Simulation summary

an isolated system of one neutral oxygen atom and one neutral gallium atom (lowest-energy state found, μ > 0 for Ga(δ+) polarity) was studied in scalar-relativistic r²SCAN, where its dipole moment at R = 0.9 Å equals -1.28 D, its dipole moment at R = 1 Å equals 0.02 D, its dipole moment at R = 1.1 Å equals 1.02 D, its dipole moment at R = 1.2 Å equals 1.80 D, its dipole moment at R = 1.3 Å equals 2.38 D and its dipole moment at R = 1.4 Å equals 2.84 D.